Simulation summary

formula, space group, method, calculated band gap [eV]
Zn3Hg2MgTe6, Pmm2, HSE06, 1.31